Simulation summary

Q: What does r2SCAN+rVV10 give for a surface Al atom (bonded to 3 N, and to C of the adsorbate; 0.1 Å above the adsorbate-free surface's top heavy atom) beside intact adsorbed C2H4 on pristine AlN(10-10) (coverage = 1.08/nm2)?
A: The shortest bond length Al-N is 1.88 Å, the longest bond length Al-N is 1.94 Å and the bond length Al-C (to the adsorbate) is 1.97 Å.